Sb on Ga's site in wurtzite GaN (P63mc) (net spin 1 μB at charge +1 and 0 μB at charge 0) was studied in HISS (remark: one vibration describes it poorly; such barriers missed their lab check, and real ones can be far lower), where its classical electron capture barrier at charge +1 from the configuration coordinate diagram equals 0.00 eV, its Marcus electron-capture barrier, q = +1 equals 0.02 eV, its classical hole-capture energy barrier from the crossing of the configuration-coordinate curves, initial charge 0 equals 1.24 eV and its nonradiative hole capture barrier in the Marcus approximation, charge state 0 before capture equals 0.72 eV.

Within HISS, Va_O in monoclinic gallium(III) oxide (on the O site with 3 Ga neighbours at a mean 1.91 Å, net spin 1 μB at charge +1 and 0 μB at charge 0, in a metastable form at charge 0) (remark: one charge is never the lowest (negative U); the host also self-traps holes; such barriers missed their lab check, and real ones can be far lower) is found to have a classical hole-capture energy barrier from the crossing of the configuration-coordinate curves, initial charge 0 of 0.78 eV and a nonradiative hole capture barrier in the Marcus approximation, charge state 0 before capture of 0.79 eV.

The (Pt_Si–Hᵢ) defect complex in silicon (Si) (net spin 1 μB at charge 0 and 0 μB at charge -1) was studied in r2SCAN (remark: the spin is unsure; the carrier changes its orbital on the way; from an extrapolated curve; such barriers missed their lab check, and real ones can be far lower), where its classical hole-capture energy barrier from the crossing of the configuration-coordinate curves, initial charge -1 equals 0.53 eV.

The (Hᵢ–Nᵢ) defect complex in monoclinic hafnia (P2₁/c) (net spin 1 μB at charge -1 and 0 μB at charge -2, in a metastable form at charge -2) was studied in r2SCAN (remark: one charge is never the lowest (negative U); the same atoms are lower as another defect; the host also self-traps holes; from an extrapolated curve; such barriers missed their lab check, and real ones can be far lower), where its classical hole-capture energy barrier from the crossing of the configuration-coordinate curves, initial charge -2 equals 0.13 eV.

Within r2SCAN, Rh_Si in 4H-silicon carbide (P6₃mc) (on the hexagonal site of Si, net spin 0 μB at charge +1 and 1 μB at charge 0) (remark: from an extrapolated curve; such barriers missed their lab check, and real ones can be far lower) is found to have a classical electron capture barrier at charge +1 from the configuration coordinate diagram of 0.91 eV.

Ptᵢ in beta-silicon nitride (net spin 0 μB at charge 0 and 1 μB at charge -1) was studied in HSE06 (remark: one charge is never the lowest (negative U); such barriers missed their lab check, and real ones can be far lower), where its classical electron capture barrier at charge 0 from the configuration coordinate diagram equals 0.05 eV, its Marcus electron-capture barrier, q = 0 equals 0.05 eV and its nonradiative hole capture barrier in the Marcus approximation, charge state -1 before capture equals 2.31 eV.

Within DD-r2SCAN, Coᵢ in alpha-aluminum oxide (R-3c) (net spin 3 μB at charge +2 and 2 μB at charge +1) (remark: such barriers missed their lab check, and real ones can be far lower) is found to have a classical hole-capture energy barrier from the crossing of the configuration-coordinate curves, initial charge +1 of 2.43 eV and a nonradiative hole capture barrier in the Marcus approximation, charge state +1 before capture of 2.40 eV.

Si on Zr's site in monoclinic ZrO2 (P21/c) (net spin 0 μB at charge 0 and 1 μB at charge -1, in a metastable form at charge -1) was studied in HISS (remark: from an extrapolated curve; such barriers missed their lab check, and real ones can be far lower), where its classical electron capture barrier at charge 0 from the configuration coordinate diagram equals 0.12 eV and its Marcus electron-capture barrier, q = 0 equals 0.13 eV.